Computed values

[PBEsol on HSE06 geometries] w-AlN, missing nitrogen atom paired with a magnesium dopant on an aluminum site (v_{N}–Mg_{Al}), charge -1, spin 1/2, about Cs symmetry, nucleus: N with 4 Al at 1.88 to 1.90 Å, 1.9 Å from the atom with the most spin, mean of 2 alike: ¹⁴N isotropic hyperfine coupling constant = 13.0 MHz, axial part b of the ¹⁴N hyperfine interaction (A∥ = a_iso + 2b) = 1.07 MHz, C_Q(¹⁴N) = 0.15 MHz, N↑ − N↓ in the atom's Voronoi cell = 0.026 electrons